Computed values

scalar-relativistic ωB97M-V run on two-atom system of uncharged Y and Sn in free space, lowest-energy state found, with respect to the isolated atoms (remark: not checked against measurements) finished: pair interaction energy at an interatomic distance of 0.7 Å = 979.6 eV, pair interaction energy at an interatomic distance of 0.8 Å = 587.3 eV, pair interaction energy at an interatomic distance of 0.9 Å = 363.0 eV, pair interaction energy at an interatomic distance of 1 Å = 234.0 eV, pair interaction energy at an interatomic distance of 1.1 Å = 155.9 eV, pair interaction energy at an interatomic distance of 1.2 Å = 105.9 eV
rev-vdW-DF2 on r2SCAN+rVV10 geometries run on organosilicate glass (SiCOH) with two methyl groups to three Si (modelled as Si27C18O45H54), reaction Si-CH3 + CH3OH → Si-OCH3 + CH4 of one molecule with one Si-CH3 bond, at one 1.83 Å bond picked as typical, with the attacked Si bonded to 3 O and 1 C, and the leaving C to 3 H and 1 Si at angles of 109°, 111° and 112° to the bond (remark: barely checked against measurements; the glass is a bond-switching model; probably about 0.2 eV too low, to judge by coupled cluster on molecules) finished: barrier height ΔE‡ relative to the infinitely separated molecule and glass = 1.70 eV, energy barrier relative to the most stable pre-reaction complex at the bond = 2.04 eV
r2SCAN+rVV10 run on α-cristobalite SiO2(101) with 4.9 single silanols per nm², reaction O-SiMe3* + MoO2Cl2 → O-MoO2Cl* + SiMe3Cl (inhibitor's displacement; following O-H* + SiMe3(NMe2) → O-SiMe3* + HNMe2; the grafted Si is bonded to one O of the surface), 1.63 nm² cell finished: Bader charge of the reacting O atom at the transition state = -1.49 e, Bader charge of the reacting Si atom at the transition state = 2.82 e, Bader charge of the reacting Mo atom at the transition state = 2.61 e, Bader charge of the reacting Cl atom at the transition state = -0.65 e
transition-state theory on ωB97M(2)//PBE0-D3(BJ) run on gas-phase reaction Ge(hmds)2 + NH3 → Ge(NH2)(hmds) + SiMe3(NHSiMe3), hmds: bis(trimethylsilyl)amido (remark: not checked against measurements; the barrier from the reactants' complex may be much higher) finished: log10 of the effective first-order rate constant in s⁻¹ for 100 Pa of coreactant at 200 °C = -2.5, log10 of the effective first-order rate constant in s⁻¹ for 100 Pa of coreactant at 300 °C = -1.7, log10 of the effective first-order rate constant in s⁻¹ for 100 Pa of coreactant at 400 °C = -1.1
RPBE//rev-vdW-DF2 run on overlayer of CH3O on Si-terminated HfSi(210) (b < c < a setting), cell cross-section 1.07 nm^2 (remark: not checked against measurements; the surface itself rearranges; lies above a mixture of thinner and denser layers in rev-vdW-DF2; may be far too high, as forms that rebuild the surface were set aside) finished: average formation energy per adsorbate at a coverage of 13.1 nm⁻², relative to gas-phase CH4, H2O and H2 = 1.86 eV
r2SCAN-D4/SMD//B3LYP-D4 run on aqueous cleavage of the Si-Si bond of Si(SiH3)(NH2)(OH)-SiH3 (a cluster model of silicon with nitrogen) by OH⁻, 3 added explicit waters, c(etchant) = 1 mol/L, along the associative path (remark: this method missed its lab check; the change with temperature is unreliable) finished: log10 of the pseudo-first-order Eyring rate constant per bond in s⁻¹ at 80 °C and 1 mol/L etchant = 5.0
LAK + Boltzmann transport with a constant mean free path run on rhombohedral Bi3Se4 (space group R-3m), after r2SCAN structural relaxation (remark: not checked against measurements; without dispersion, so weakly bound layers or chains may lie too far apart) finished: transverse ordinary magnetoresistance Δρ/ρ_0 (three-axis mean, B × mean free path = 100 T·nm) = 2.3 %, transverse ordinary magnetoresistance Δρ/ρ_0 (three-axis mean, B × mean free path = 1000 T·nm) = 52 %, longitudinal orbital magnetoresistance Δρ/ρ at Bℓ = 100 T nm, averaged over three axes = 1.6 %, longitudinal orbital magnetoresistance Δρ/ρ at Bℓ = 1000 T nm, averaged over three axes = 34 %
r2SCAN on HSE06 geometries run on wurtzite GaN, interstitial iron atom (Fe_i), charge +2, spin 2, about Cs symmetry, nucleus: N with 4 Ga at 1.97 to 2.00 Å, 2.45 Å from the atom with the most spin, mean of 2 alike finished: ¹⁴N quadrupole coupling constant e²qQ/h = -0.57 MHz, spin density integrated over the atom's Voronoi cell = 0.053 electrons
PBEsol + Boltzmann transport with a constant relaxation time run on D022 TaPd3, after r2SCAN structural relaxation (remark: the same calculation in r2SCAN missed its lab check on Hall coefficients for a constant mean free path) finished: 295 K ordinary Hall coeff. (low field, B along a, − for electrons, + for holes) = 2.34 ×10⁻¹⁰ m³/C, low-field ordinary Hall coefficient R_H at 295 K for B ∥ c = 4.15 ×10⁻¹⁰ m³/C, ordinary ⟨R_H⟩ (295 K, B → 0, orientation average) = 2.94 ×10⁻¹⁰ m³/C
HSE06 ΔSCF on r2SCAN geometries run on amorphous oxide with a metal composition of In:Ga:Zn = 2:1:1, In atom (neighbours O at 2.08, 2.09, 2.12, 2.17 and 2.22 Å; nearest metal Zn at 3.02 Å; 2.47 Å from the defect) at an O vacancy (charge +2; the missing O was bonded to 2 In and 2 Ga; nearest metals In at 2.2 Å, In at 2.5 Å, Ga at 2.5 Å, Ga at 2.6 Å and In at 3.0 Å) (remark: not checked against measurements; a learned potential made the glass; includes a lasting rearrangement of the glass; without the cell's charged background, about 0.2 eV higher per unit of positive charge) finished: indium 3d core-level binding energy minus its mean value in the film without defects = 0.13 eV
RPBE + defect scattering theory run on cubic CoSi (space group P2_13), molybdenum dopant on a silicon site (Mo_Si) (remark: not checked against measurements; only the initial slope, as a whole at.% may add far less; may not be converged with the cell's size) finished: dρ_0/dc (c → 0) = 164 μΩ cm per at.%
ωB97X-D3(BJ) run on the product complex of the gas-phase ligand exchange Ir(acac)(CO)2 + SiH2I2 → IrI(CO)2 + SiH2IOC(CH3)(CHC(CH3)(O)), singlet; acac: acetylacetonate finished: entropy minus the summed entropies of the isolated reactants, all at 1 bar and 298 K = -173.6 J/(mol K), length of the additional Ir-I bond between the two reactants = 2.67 Å, Mayer bond order (MBO) of the additional Ir–I bond linking the reactants = 0.53, overall charge on the first reactant's atoms by Hirshfeld (stockholder) partitioning = 0.09 e
r2SCAN-D4//ωB97X-D3(BJ) run on gas-phase dissociation GaH2Ph → GaH2 + Ph (remark: not checked against measurements) finished: BDE at 0 K = 3.45 eV
PBE0-D3(BJ)//ωB97X-D3(BJ) run on the gas-phase dissociation MoCl5(NHMe2) → MoCl5 + HNMe2 (remark: not checked against measurements) finished: BDE at 0 K = 1.15 eV
TASK on r2SCAN geometries run on GaN (P63mc) with Ge on 1.39% of the N sites (6.1×10²⁰ cm⁻³), periodic array of neutral dopants, at the undoped r2SCAN lattice, no spin-orbit coupling (remark: not checked against measurements) finished: computed ΔE_g on doping (host-like band edges) = 0.114 eV
r2SCAN+rVV10 run on Y,Ta-codoped polar orthorhombic ZrO2 (Pca2₁) with 12.5% Y and 12.5% Ta on the cation sites, fully relaxed at zero stress, one Zr24Y4Ta4O64 special quasirandom structure, uniform switching path that exchanges the polar and spacer layers finished: average relative displacement of anions and cations on polarization reversal = 0.566 Å, path-averaged effective charge of an anion = -1.97 e